{"formula": "S_ad on free-standing puckered single-layer GeS", "xc": "dielectric-dependent range-separated hybrid r2SCAN", "remark": "a charge is only barely stable", "lowest-energy charge state for a mid-gap Fermi level [e]": 0.00, "most positive thermodynamically stable charge [e]": 2, "minimum stable charge state [e]": -2}
{"formula": "carbon adatom on a free-standing trigonal-prismatic (2H) MoS2 monolayer", "xc": "DFT-HSE06", "lowest-energy charge state for a mid-gap Fermi level [e]": 0.00, "most positive thermodynamically stable charge [e]": 1, "minimum stable charge state [e]": 0.00}